Computed values

When Hf₄NbS₈Te₂ [P3m1, no. 156] (+2% strain along the [112̄0] axis, no transverse cell relaxation) is calculated with LDA, the density of states N(E) averaged over approximately EF ± 0.4 eV is 0.305 states/eV per atom.
When Pb2Zn2SeTe3 [P-4m2] (on the lattice of Cd2Zn2SeTe3) is calculated with GW (G₀W₀@HSE06), the calculated band-gap energy is 0.53 eV.